Task: estimate the PBEsol result for the (101) surface of CuSO4 (P-42c) (3.9 Å film).
Answer: IP 7.1 eV

Task: estimate the r2SCAN+rVV10 result for the (010) surface plane of scandium orthoaluminate (P21/m) (slab thickness = 11.3 Å).
Answer: IP 5.6 eV